DFT results

compound & symmetry & system & theory & calculated energy band gap [eV] & lab value \\
\hline
cristobalite-like GeSe2 & I-42d & (110) surface, 6.1 Å film & HSE06@PBE & 2.0 & bulk GeSe2 (amorphous): optical gap 2.18 eV (298 K, Tauc gap) \\
K2BiSbF12 & Cmmm & - & B3LYP & 5.5 & - \\